[PET-MAD-S 1.6 (machine-learned potential)] MgPb3S4 in R-3m: mean atomic volume = 24.4 A^3/atom